Crystal & Case & Functional & Remark & ¹⁷O NMR quadrupolar coupling parameter C_Q [MHz] & Quadrupole asymmetry parameter η \\
\hline
low-density amorphous InGaZnO$_{4}$ (5.53 g/cm³) & O atom (neighbours Zn at 1.87 Å (which has 4 O), Zn at 1.99 Å (5 O), In at 2.02 Å (5 O); 3.66 Å from the defect) at an O vacancy holding one H (charge -1; as H on metal; the missing O was bonded to 1 Ga and 2 Zn; nearest metals Zn at 1.8 Å, Zn at 2.5 Å, Ga at 2.7 Å, Zn at 3.4 Å and Ga at 3.8 Å) & HSE06 on r²SCAN geometries & such values missed their lab check; a learned potential made the glass; metals trap two of the electrons, and in HSE06 such forms are almost never as stable as charge +1; the sign means little, as η is near 1 & -3.58 & 0.91 \\